{"formula": "interstitial F at the coincidence interface of Si-terminated NiSi2(111) with Ti-terminated TiN(111)", "case": "0.88 nm² of interface per solute atom, surface cell ratio 7:12, relative rotation 10.9°, residual TiN strain -2.8% / -2.8%", "xc": "DFT (r2SCAN)", "remark": "not checked against measurements; an idealized interface, with no sites tried inside the TiN; the conductor would break within itself first", "ΔEFS of an interstitial solute, bulk NiSi2 site to NiSi2 fracture surface (negative if bound) [eV]": -4.14}